Calculated properties

1. Rb₂H₄SeSI₂ (Pmm2): DFT-PBEsol mean clamped-ion dielectric constant 2.943, n_avg (long-wavelength limit, mean over directions) 1.715
2. MgTe (P4₂/mnm), at p = 0.5 GPa: DFT (LDA) mean clamped-ion dielectric constant 5.392, n_avg (long-wavelength limit, mean over directions) 2.322, optical anisotropy Δn (n_e − n_o) -0.001
3. AuLa₂LiO₂Te₂ (P4̄m2), fixed LiLa₂AuO₂Se₂ cell: DFT-PBEsol (remark: doubtful) mean clamped-ion dielectric constant 9.300, n_avg (long-wavelength limit, mean over directions) 3.050
4. GaLu₃SiGe₃O₁₄ (C2/m): DFT-PBEsol mean clamped-ion dielectric constant 4.474, n_avg (long-wavelength limit, mean over directions) 2.115
5. AlCuSe₂ (P4₂/m): DFT-PBEsol mean clamped-ion dielectric constant 5.814, n_avg (long-wavelength limit, mean over directions) 2.411, optical anisotropy Δn (n_e − n_o) 0.178 [measured: AlCuSe2 (I-42d): electronic permittivity 6.3 (298 K, from refractive index squared); AlCuSe2 (chalcopyrite, I-42d): refractive index 2.6]
6. BiCa₃Ba₃Sb₂H₃ (R32): DFT-PBEsol (remark: doubtful) mean clamped-ion dielectric constant 9.093, n_avg (long-wavelength limit, mean over directions) 3.015
7. CaSr₂BaSeS₃ (Pm): SG4 mean clamped-ion dielectric constant 5.110, n_avg (long-wavelength limit, mean over directions) 2.260
8. Cs₂N₃I (P4/mbm): DFT-r2SCAN mean clamped-ion dielectric constant 2.818, n_avg (long-wavelength limit, mean over directions) 1.679, optical anisotropy Δn (n_e − n_o) -0.104
9. GaGeIO₆ (P312): DFT-r2SCAN mean clamped-ion dielectric constant 5.034, n_avg (long-wavelength limit, mean over directions) 2.244
10. AgCu₂C₃N₃S₃ (Cm): DFT-PBEsol mean clamped-ion dielectric constant 4.611, n_avg (long-wavelength limit, mean over directions) 2.147
11. ZrBaN₂ (P4/nmm): DFT-PBEsol (remark: doubtful) mean clamped-ion dielectric constant 8.096, n_avg (long-wavelength limit, mean over directions) 2.845
12. Li2TlGaS4 (I-4): SOGGA mean clamped-ion dielectric constant 5.812, n_avg (long-wavelength limit, mean over directions) 2.411, optical anisotropy Δn (n_e − n_o) 0.107